Simulation summary

compound & symmetry & method & remark & Zr$_{3}$RuZn$_{2}$–Zr$_{3}$RuLi$_{2}$ mixing energy (P4/mmm endmembers as reference) [meV per atom] \\
\hline
Zr$_{6}$Ru$_{2}$LiZn$_{3}$ & I4mm, tetragonal & DFT (LDA) & doubtful: it includes the strain energy of another functional's geometry & -25.14 \\